Simulation summary

crystal & system & functional & remark & E_seg vs. substitutional solute in bulk RhAl (E_seg < 0: segregation favored) [eV] \\
\hline
Ge substituting for Al at the Σ3 (111)[1-10] symmetric tilt grain boundary in RhAl with the CsCl structure & Al-site substitution at the site of greatest compression, GB area per solute 0.61 nm² & DFT (r2SCAN) & not checked against measurements & -0.18 \\